Computed values

| Crystal | Symmetry | Theory | Result |
|---|---|---|---|
| ordered Mg$_{0.2}$Zn$_{0.8}$O | P3m1, No. 156 | r2SCAN | formation energy -1.89 eV per atom |
| Na$_{2}$Se$_{3}$Zr | C2/m, No. 12 | DD-RSH-CAM with spin-orbit coupling | theoretical band gap 2.40 eV |